Simulation summary

r²SCAN+rVV10 gives trigonal francium rubidium sodium antimonide (FrRbNaSb) [P3̄m1] a shortest Na–Sb distance of 3.30 Å, a shortest Rb–Na distance of 3.77 Å and a shortest Fr–Sb distance of 3.93 Å.